Crystal  Space group  Theory  net magnetization [μ_B/atom]
Cs<sub>2</sub>MoCl<sub>6</sub>  I4/mmm, no. 139  r2SCAN+U+rVV10  0.00
RbTlGeTe<sub>4</sub>  I-4, no. 82  r2SCAN+rVV10  0.00